| Compound | Space group | Case | Theory | Computed minimum direct energy gap [eV] | experimental value |
|---|---|---|---|---|---|
| bowieite (Rh2S3) | - | single point on the r2SCAN geometry | an optimally tuned hybrid with spin-orbit coupling | 0.75 | band gap 0.8 eV (orthorhombic, thermal gap) |
| diamond-cubic Ge | - | single point on the r2SCAN geometry | HSE06 with spin-orbit coupling | 0.66 | - |
| Nb2O7Sr2 | Cmc2_1, no. 36 | - | B3LYP | 4.76 | band gap 4.1 eV ((110) layered perovskite) |
| scheelite-type INaO4 | - | - | PBE0 | 4.88 | - |